First-principles data

r²SCAN predicts that Cr migration by the interstitial mechanism in Ta4N5 [I4/m] has a Bader charge of Cr (in the lowest state) of 1.49 e, a magnetic moment of Cr (in the lowest state) of 2.23 μB, a relaxation volume (in the lowest state) of 3.9 Å³ and a shortest Cr-N distance (in the lowest state) of 2.10 Å. r²SCAN gives a chromium-on-niobium substitution (Cr_Nb) in cubic NbC (niobium carbide) [Fm-3m] a Bader charge of Cr of 1.38 e, a magnetic moment of Cr of 2.38 μB, a relaxation volume of -3.1 Å³ and a shortest Cr-C distance of 2.19 Å. r²SCAN gives vacancy-mediated chromium diffusion in cubic CoSi2 (cobalt silicide) [Fm-3m] (replacing cobalt, with a cobalt-site vacancy as its partner) a Bader charge of Cr (at the transition state) of 0.38 e, a magnetic moment of Cr (at the transition state) of 0.08 μB, a relaxation volume (at the transition state) of 4.9 Å³, a shortest Cr-Si distance (at the transition state) of 2.27 Å and a shortest Cr-Co distance (at the transition state) of 2.65 Å.